At the PBEsol level, Ca$_3$MgF$_8$ (Pm$\bar{3}$m) shows a volume of 12.5 Å³ per atom.
According to r2SCAN, Ti$_3$Ta$_3$Al$_2$C$_4$ (P3m1) has a density of states within about 0.4 eV of the Fermi level of 0.351 states/eV per atom.
At the r²SCAN+rVV10 level, a 2D sheet of 1T-hafnium(IV) selenide (P$\bar{3}$m1) (thickness of 4 layers) shows an ionization potential of 5.79 eV.
At the PBE level, the (10$\bar{1}$0) facet of Al$_5$GaAs$_6$ (P31m) (film thickness 6.1 Å) shows a mean distance to the nearest neighbour of 2.453 Å, a distance between the film's outermost nuclei of 4.494 Å and a shortest distance between two atoms of 2.425 Å.